DFT results

indium(III) phosphide (F-43m), stretched along [210], otherwise unconstrained by HSE06 on r²SCAN geometries (remark: on a coarse k-mesh that may miss the band edges) => band gap (at r2SCAN's highest stress) 0.25 eV
RuO4 on an otherwise clean Rh(111) surface, coverage 1.01 per nm², reacted: split into RuO3 (on Rh) and O (on Rh), 1 Ru-O bond opened by vdW-DF2 (remark: the same calculation in r2SCAN+rVV10 missed its lab check; other products may be lower) => reactive adsorption energy from the gas (negative if exothermic) -2.96 eV
amorphous In-Ga mixed oxide with a molar In-to-Ga ratio of 3:1, In atom (bonded to 6 O; 2.49 Å from the defect) at interstitial H (charge -1; as a hydroxyl; nearest metals In at 2.5 Å, In at 2.5 Å, In at 2.8 Å, In at 3.0 Å and In at 3.1 Å) by r2SCAN (remark: such values missed their lab check, which had only other elements; a learned potential made the glass; it may ionize in a larger cell; metals trap two of the electrons, and in HSE06 such forms are almost never as stable as charge +1; includes a lasting rearrangement of the glass) => quadrupole coupling C_Q of ¹¹⁵In -199 MHz, field-gradient asymmetry η 0.64
bare (110)-oriented tungsten surface, C atom (in C6H15O3Si; bonded to 2 H, O and C; C-O 1.43 Å, C-C 1.51 Å) of reacted Si(OEt)4 (split into C6H15O3Si (on W) and C2H5O (on W)), adsorbate coverage of 0.88 per nm² by PBEsol ΔSCF on r²SCAN+rVV10 geometries (remark: its lab check passed, but had no case like this; other products may be lower; the hole is probably overscreened in this small cell) => core-level C 1s binding energy (from the Fermi level, calibrated to one measured line) 286.46 eV
amorphous HfO2 with 6.7 OH per nm², C atom (bonded to 2 O and C, and to O of the surface) of intact adsorbed CF3COOH, coverage 0.84 per nm² by HSE06 ΔSCF on r²SCAN+rVV10 geometries (remark: its lab check passed, but had no case like this; one small patch, and a learned potential made the glass; at best metastable, as a reacted form is lower; a bond of the surface opens) => core-level C 1s binding energy (from the vacuum level of the adsorbate-free surface, calibrated to one measured line) 294.26 eV
LuAuGe (P6_3mc), cell and coordinates from the r²SCAN meta-GGA by r2SCAN => product ρλ of resistivity and mean free path (constant mean free path, along a) 104 ×10⁻¹⁶ Ω m², product ρλ of resistivity and mean free path (constant mean free path, along c) 200 ×10⁻¹⁶ Ω m², product ρλ of resistivity and mean free path (constant mean free path, from the conductivity's mean over directions) 124 ×10⁻¹⁶ Ω m²
N on O's site in amorphous In-Zn oxide (In:Zn = 1:2), at an O site originally bonded to Zn at 1.92 Å, Zn at 1.99 Å, Zn at 2.08 Å, In at 2.10 Å by HSE06 (remark: a learned potential made the glass; not checked against measurements, and a related check on crystals missed; a single hole may be bound too weakly; one site in one model) => transition level below conduction band (+1/0) -0.17 eV, transition level below conduction band (0/-1) 0.95 eV, transition level above valence band (+1/0) 2.22 eV, transition level above valence band (0/-1) 1.10 eV
dissociative attachment process e + CuF(NH2) → F⁻ + Cu(NH2) in the gas phase by ωB97M-V//ωB97X-D3(BJ) (remark: not checked against measurements; the double hybrid and the other functionals disagree) => thermochemical threshold energy at 0 K 0.89 eV